Simulation summary

compound & symmetry & case & theory & workfunction [eV] \\
\hline
BaCa2Au2(100) slab & #139 & 9.6 Å film & hybrid DFT (HSE06) & 2.73 \\
Nb5Sn(100) slab & #65 & 6.9 Å film & DFT (r2SCAN) & 4.65 \\